compound & system & functional & remark & result \\
\hline
amorphous In-Ga-Zn oxide (In:Ga:Zn = 2:3:1) & O atom (neighbours Ga at 1.84 Å (which has 4 O), Ga at 1.91 Å (5 O), In at 2.22 Å (5 O); 2.49 Å from the defect) at an O vacancy (charge 0; the missing O was bonded to 1 In and 2 Ga; nearest metals Ga at 1.5 Å, In at 1.9 Å, Ga at 2.4 Å, Ga at 3.3 Å and Ga at 3.7 Å) & r2SCAN meta-GGA & such values missed their lab check; a learned potential made the glass & ¹⁷O quadrupole coupling C_Q (eQV_zz/h) 5.31 MHz; asymmetry η$_Q$ of the quadrupole coupling tensor 0.01 \\
a-In-Zn-O (cation ratio In:Zn = 1:1) & O atom (bonded to 2 In and 2 Zn; 3.09 Å from the defect) at an O vacancy holding one H (charge -1; as H on metal; the missing O was bonded to 1 In and 2 Zn; nearest metals Zn at 1.7 Å, In at 1.9 Å, Zn at 2.0 Å, Zn at 3.1 Å and Zn at 3.4 Å) & LAK on r²SCAN geometries & such values missed their lab check; a learned potential made the glass; it may ionize in a larger cell; metals trap two of the electrons, and in HSE06 such forms are almost never as stable as charge +1 & ¹⁷O quadrupole coupling C_Q (eQV_zz/h) 2.21 MHz \\
non-crystalline In–Ga–Zn oxide with [In]:[Ga]:[Zn] = 3:2:1 & O atom (bonded to 3 In; 3.56 Å from the defect) at an O vacancy (charge +2; the missing O was bonded to 1 In, 2 Ga and 1 Zn; nearest metals Zn at 2.4 Å, Ga at 2.5 Å, In at 2.8 Å, Ga at 2.9 Å and Ga at 3.5 Å) & LAK on r²SCAN geometries & such values missed their lab check; a learned potential made the glass; the sign means little, as η is near 1 & ¹⁷O quadrupole coupling C_Q (eQV_zz/h) 5.23 MHz \\
non-crystalline In–Ga–Zn oxide with [In]:[Ga]:[Zn] = 2:1:3 & O atom (bonded to 3 In and 1 Zn; 3.45 Å from the defect) at interstitial H (charge +1; as a hydroxyl; nearest metals In at 2.7 Å, In at 2.8 Å, Zn at 2.8 Å, Zn at 2.8 Å and Ga at 3.1 Å) & LAK on r²SCAN geometries & such values missed their lab check; a learned potential made the glass; includes a lasting rearrangement of the glass & ¹⁷O quadrupole coupling C_Q (eQV_zz/h) -0.35 MHz \\
non-crystalline In–Ga–Zn oxide with [In]:[Ga]:[Zn] = 4:1:1 & O atom (bonded to 4 In; 3.80 Å from the defect) at an O vacancy holding one H (charge -1; as H on metal; the missing O was bonded to 4 In; nearest metals In at 1.9 Å, In at 1.9 Å, In at 2.2 Å, In at 2.7 Å and In at 3.9 Å) & LAK on r²SCAN geometries & such values missed their lab check; a learned potential made the glass; it may ionize in a larger cell; metals trap two of the electrons, and in HSE06 such forms are almost never as stable as charge +1 & ¹⁷O quadrupole coupling C_Q (eQV_zz/h) 1.63 MHz \\
InGaZnO$_4$ in a low-density amorphous state at 5.24 g/cm³ & O atom (bonded to 2 In and 1 Zn; 2.62 Å from the defect) at interstitial H (charge -1; as a hydroxyl; nearest metals Zn at 2.5 Å, Zn at 2.6 Å, In at 2.8 Å, Ga at 2.9 Å and Zn at 3.1 Å) & LAK on r²SCAN geometries & such values missed their lab check; a learned potential made the glass; the structure isn't a minimum in HSE06; metals trap two of the electrons, and in HSE06 such forms are almost never as stable as charge +1 & ¹⁷O quadrupole coupling C_Q (eQV_zz/h) 4.15 MHz \\
amorphous In-Ga-Zn oxide (In:Ga:Zn = 5:1:6) & O atom (bonded to 2 In and 2 Zn at 2.02 to 2.13 Å), defect-free, quenched sample 7 & r²SCAN with semicore states & such values missed their lab check; a learned potential made the glass & ¹⁷O quadrupole coupling C_Q (eQV_zz/h) 3.03 MHz \\
amorphous In-Ga oxide (In:Ga = 1:2) & O atom (bonded to 3 Ga; 3.21 Å from the defect) at an O vacancy (charge +2; the missing O was bonded to 2 In and 1 Ga; nearest metals Ga at 2.1 Å, In at 2.2 Å, In at 2.4 Å, Ga at 2.9 Å and Ga at 3.4 Å) & HSE06 on r²SCAN geometries & such values missed their lab check; a learned potential made the glass & ¹⁷O quadrupole coupling C_Q (eQV_zz/h) 6.13 MHz \\